Mo2WS5Te (P3m1, no. 156) ((0001) biaxial strain, ε∥ = +1%, ε⊥ = 0) was studied in r2SCAN+D3(BJ) (remark: without LO-TO splitting), where its highest optical phonon frequency at Γ equals 458 cm-1.
LuLiC2O6 (R-3, no. 148) (uniaxial [0001] strain of +0.8%) was studied in PBEsol, where its mean atomic volume equals 10.4 Å^3/atom.